Task: estimate the HSE06 on r2SCAN geometries result for an O atom (bonded to 3 In and 1 Ga; 2.44 Å from the defect) at an O vacancy (charge 0; the missing O was bonded to 3 In and 1 Ga; nearest metals In at 1.7 Å, In at 2.0 Å, Ga at 2.2 Å, In at 2.7 Å and Ga at 3.3 Å) in amorphous indium-gallium oxide (2:1 In:Ga) (remark: such values missed their lab check; a learned potential made the glass; includes a lasting rearrangement of the glass).
Answer: ¹⁷O C_Q -3.26 MHz

Task: estimate the RPBE on rescaled r2SCAN geometries result for an isolated [100] nanowire with a diameter of 0.74 nm, made of orthorhombic Pt1 Si1 in Pnma (wire stoichiometry Pt8Si8, 16 atoms in the 1D unit cell, temperature 300 K, axial current flow) (remark: not checked against measurements; partly reconstructed from the ideal cut; gapped, so only thermal carriers conduct and the value is very unsure).
Answer: ballistic Landauer conductance 0.625 G₀, ballistic conductance normalised to cross-sectional area 0.110 ×10¹⁵ S/m², per-area ballistic conductance ratio (G/A)/(G/A)_bulk 0.254 and electrical conductivity normalized to the bulk value for the same constant relaxation time 0.0544

Q: What does PBE0-D3(BJ)//ωB97X-D3(BJ) give for the gas-phase dissociation BCl(NMe2)2 → B(NMe2)2 + Cl (remark: not checked against measurements)?
A: The ΔE_diss(0 K) is 5.13 eV.

Task: estimate the harmonic transition-state theory on optB88-vdW//rev-vdW-DF2 result for the surface reaction CH3I_ads → CH3_ads + I_ads on single-crystal Co(0001) (remark: the same calculation in rev-vdW-DF2 missed its lab check on barriers).
Answer: log10 kf(200 °C) in s⁻¹ 10.6, log10 kf(300 °C) in s⁻¹ 11.2, log10 kf(400 °C) in s⁻¹ 11.7, log10 kb (s⁻¹ per site, unit coverages) at 300 °C -1.7 and log₁₀ of the surface reaction probability per collision from the gas phase at 300 °C 0.0

Q: What does a collision-limit estimate on CCSD(T)//PBE0-D3(BJ) give for the gas-phase reaction CoCp(CO)(N2) → CoCp(CO) + N2 (remark: not checked against measurements; a ground state's spin is unsure; a large T1 diagnostic)?
A: The log10 of an upper bound on the high-pressure rate constant in s⁻¹ at 200 °C is 10.9, the log10 of an upper bound on the high-pressure rate constant in s⁻¹ at 300 °C is 12.2 and the log10 of an upper bound on the high-pressure rate constant in s⁻¹ at 400 °C is 13.0.

Task: estimate the DFT (r2SCAN) result for LuPd2Si2 in I4/mmm (remark: not checked against measurements).
Answer: squared Drude plasma frequency (ħω_p)² along a 22.7 eV² and (ħω_p,c)² 49.3 eV²

Q: What does r2SCAN molecular dynamics give for one impact of a neutral 5 eV Cl atom on surface-fluorinated monoclinic HfO2(-111) (F areal density 18.3 nm⁻²) (incident along the normal, on a line that passes 1.14 Å from F 1.0 Å above the top and 1.30 Å from Hf 0.5 Å below the top, slab at 0 K) (remark: not checked against measurements; one trajectory, not a mean)?
A: The number of the slab's bonds left broken (between the atoms that remain, after relaxing) is 1 and the number of new bonds in the slab (between the atoms that remain, after relaxing) is 0.00.

Task: estimate the r2SCAN (VASP) result for Au on Al's site at the coherent twin boundary on (111) in Al in Fm-3m (relative to its site in the bulk) (remark: not checked against measurements).
Answer: E_site at d = 0.0 Å from the fault center (hexagonal layer) -0.025 eV, E_seg (cubic stacking, 2.3 Å from the fault midplane) 0.070 eV, E_seg (cubic stacking, 4.6 Å from the fault midplane) -0.021 eV and E_seg (cubic stacking, 6.9 Å from the fault midplane) -0.005 eV